Simulation summary

Task: estimate the rev-vdW-DF2 result for Al(N(CH3)2)(iPr-amd) adsorbed on Al/Co-terminated CoAl(110) (iPr-amd: N,N'-diisopropylacetamidinate).
Answer: shortest bond from adsorbate Al to surface Co 2.33 Å, shortest bond from adsorbate Al to surface Al 2.86 Å, shortest bond from adsorbate N to surface Al 2.06 Å, Al-C bond length within the adsorbate 2.37 Å, longest C-C bond length within the adsorbate 1.53 Å and longest Al-N bond length within the adsorbate 1.97 Å